DFT results

Within r²SCAN, Ir1 Ru6 V5 in Immm is found to have an absorptive part ε$_2$ of the interband dielectric function averaged from 800 to 2500 nm of 55. Sr$_2$MgMoO$_6$ (strontium magnesium molybdate) in I4/m was studied in r²SCAN, where its rate of change of the band gap with pressure equals 10.2 meV/GPa, its computed slope of E$_g$ versus the natural logarithm of volume equals -1.46 eV, its computed hydrostatic deformation potential of the lowest direct gap (dE/d ln V) equals -1.44 eV and its bulk modulus equals 143 GPa.